Simulation summary

| Compound | Symmetry | Functional | V/N [A^3/atom] |
|---|---|---|---|
| Ba4Zn4SiGePb2 | Imm2, no. 44 | SG4 | 29.1 |
| MgCoNi2C | P4/mmm | PBEsol | 10.6 |